| Formula | Case | Theory | Remark | Result |
|---|---|---|---|---|
| HCl adsorbed on Ru(0001) precovered with 5.9 Cl per nm² | 1.02 nm² cell | r2SCAN+rVV10//rev-vdW-DF2 | the same calculation in rev-vdW-DF2 missed its lab check on clean surfaces | binding energy to the surface (negative if bound) -0.66 eV |
| ZrCpCl3 adsorbed on Si-terminated ZrSi2(021) (axes c < a < b) | - | optB88-vdW//rev-vdW-DF2 | the same calculation in rev-vdW-DF2 missed its lab check | binding energy to the surface (negative if bound) -1.60 eV; formation energy w.r.t. Zr(s) + CH4(g) + HCl(g) + H2(g) -1.46 eV |